DFT results

P63mc 4H-SiC with 2.78% Mg occupancy of the Si sublattice (1.3×10²¹ cm⁻³), periodically repeated neutral dopants, k site coordinated by 4 C, r2SCAN lattice constants of the pristine host, site symmetry 3m, no SOC / HSE06 on r2SCAN geometries (remark: not checked against measurements; another form is close in energy, and other methods may prefer it) / computed gap between occupied and unoccupied bands of the doped supercell at the sampled k-points: 0.113 eV
PbZrO3 (Pbam), Mo on Pb's site, on the 4h site with 8 O neighbours at a mean 2.73 Å / r2SCAN (remark: this charge state isn't settled) / minimum Mo–O interatomic distance in charge state -2: 2.11 Å / Mo off-site displacement, q = -2: 1.37 Å / minimum Mo–O interatomic distance in charge state -4: 2.18 Å / Mo off-site displacement, q = -4: 1.43 Å